W2Mo2SSe7 (P3m1) (+1.5% biaxial strain in the (0001) plane) was studied in GFN1-xTB (tight binding) (remark: doubtful: it relaxed to a cell whose proportions differ from the given one's by over 8%), where its electron effective mass equals 0.91 m_e. Within r2SCAN, TaNbPd (P4/nmm, #129) (-1.5% biaxial strain in the (001) plane) is found to have a unit-cell parameter a of 3.241 angstrom, a cell parameter along the c axis of 9.548 angstrom, a mass density of 12.59 g cm⁻³, a mean distance to the closest neighbouring atom of 2.732 angstrom, a minimum distance from Nb to its nearest neighbors of 2.800 angstrom and a distance from Nb to its farthest first-shell neighbor of 3.332 angstrom.